formula & symmetry & method & RPA bulk modulus [GPa] \\
\hline
Hf4C3P & R-3m, rhombohedral & the RPA on the bulk modulus (on r2SCAN's orbitals) & 218 \\
beta-ZnB4O7 & - & the RPA on the bulk modulus (on r2SCAN's orbitals) & 243.1 \\
Ga2Ca2O5 & Ima2, orthorhombic & the RPA on the bulk modulus (on r2SCAN's orbitals) & 147 \\
Cu2ScSi2 & I4/mmm, tetragonal & the RPA on the bulk modulus (on r2SCAN's orbitals) & 125.5 \\